Simulation summary

Compound & Symmetry & Theory & Energy of formation [eV/atom] \\
\hline
AgBaS$_3$Y & C2/m, No. 12 & r2SCAN & -1.89 \\
CKO$_6$Re & C2, No. 5 & r2SCAN & -1.77 \\
Br$_2$H$_6$N$_2$Sn & Fmm2, No. 42 & r2SCAN+rVV10 & -0.55 \\
Cs2NiF6 & Fm-3m & r2SCAN+U & -2.42 \\
sodium strontium orthoborate & Pnma, No. 62 & HSE06 & -2.60 \\
B$_2$BeO$_5$Zn & P2$_1$/c, No. 14 & r2SCAN & -2.45 \\
KMo3O9 & C2/m & r2SCAN+U & -1.87 \\
BaPbSr & P2$_1$/m, No. 11 & r2SCAN+rVV10 & -0.73 \\
CoGe$_3$Tc$_4$ & P4/mmm, No. 123 & r2SCAN & -0.05 \\
Y2Ni2I & Cmcm & r2SCAN+rVV10 & -0.72 \\
AlCsTe$_2$ & C2/c, No. 15 & r2SCAN+rVV10 & -1.00 \\
F$_3$HSr & P4/nmm, No. 129 & r2SCAN & -3.22 \\